compound & system & theory & remark & energetically favoured charge state with E$_{F}$ at the top of the In$_{0.5}$Ga$_{0.5}$As valence band [e] & q(E$_{F}$ = E$_{CBM}$), In$_{0.5}$Ga$_{0.5}$As [e] \\
\hline
O at a regular As–As bond near the interface of Al$_{2}$O$_{3}$ on In$_{0.5}$Ga$_{0.5}$As(001) with an As-terminated surface & top interface Al$_{2}$O$_{3}$/In$_{0.5}$Ga$_{0.5}$As(001) with As termination, no. 1, 1.2 Å on the In$_{0.5}$Ga$_{0.5}$As side & HSE06 & one site in one model; shallow levels aren't counted; the passivant doesn't stay bonded at the defect; the defect moves or rebonds away from this site; includes a wider rearrangement of the stack & 1 & -2 \\